Computed values

The etch step (*O)3Si(OCH3) + HF(g) + HF(g) → (*O)2SiF(OCH3) + *OH + HF(g) (HF breaking the Si-O back bond, with a second HF as the proton's relay) on α-cristobalite SiO2(101) with 4.9 × 10¹⁴ OCH3 cm⁻² (1.63 nm² cell) was studied in HSE06-D3(BJ)//r2SCAN+rVV10 with a ωB97M-V cluster correction (remark: not checked against measurements; a better way to the gas may need less), where its energy required to desorb the volatile reaction product equals 0.36 eV.